With r2SCAN, we obtain for a neutral Si vacancy (site 3 of 3) in Ti4Si3Ge (space group P2/m) (32-atom cell) a density of states within about 0.4 eV of the Fermi level of 0.609 states/eV per atom.

Calculations on a (001)-oriented surface of Ti5Ru6As (titanium ruthenium arsenide) (space group Immm) (12.9 Å thick film) with HSE06 yield a calculated band gap of 0.00 eV.

Calculations on Fe2PdAl2B2 (iron palladium aluminum boride) (space group Cmmm) with r2SCAN yield a density of states within about 0.4 eV of the Fermi level of 0.316 states/eV per atom, a spin polarisation near the Fermi level of -1.65 % and a largest spin moment on one atom of 1.533 μB.

With r2SCAN, we obtain for a (100)-oriented surface of CaRu2C2 (calcium ruthenium carbide) (space group I4/mmm) (5.7 Å thick film) a density of states within about 0.2 eV of the Fermi level of 0.466 states/eV per atom.